Simulation summary

| Crystal | Case | Functional | Remark | Result |
|---|---|---|---|---|
| Σ37 (610)[001] symmetric tilt grain boundary in fcc Rh | - | RPBE | not checked against measurements | separation energy 3.08 J/m² |
| Σ3 (110) twist grain boundary in diamond-cubic Si | - | PBEsol | not checked against measurements | separation energy 2.59 J/m² |
| 6.9 N atoms per nm² between two CsCl-type NiAl(110) crystals | listed in order from bottom to top, close-packed rows aligned in plane | RPBE | the same calculation in r2SCAN missed its lab check; an idealized interface; a lower structure may exist | separation energy per unit area at the weakest plane 2.10 J/m² |
| Σ33 (714)/[11-2] symmetric tilt boundary of bcc-W | - | r2SCAN | not checked against measurements | separation energy 5.02 J/m² |